Simulation summary

## low-density a-InGaZnO4 (ρ = 5.53 g/cm³), O atom (neighbours Ga at 1.89 Å (which has 4 O), Ga at 1.90 Å (4 O), Ga at 1.97 Å (4 O); 3.83 Å from the defect) at an O vacancy (charge +2; the missing O was bonded to 2 In and 1 Ga; nearest metals In at 2.5 Å, Ga at 3.0 Å, In at 3.0 Å, Zn at 3.1 Å and In at 3.3 Å), spectrum broadened by 1 eV, photon energies calibrated using the experimental ZnO peak
LAK with a full core hole on r2SCAN geometries results
remark: not checked against measurements; a learned potential made the glass
maximum cross-section σ_max of the 1st of 2 O K-edge absorption peaks: 1.49 Mb
σ_abs at O K-edge peak 2 of 2: 0.57 Mb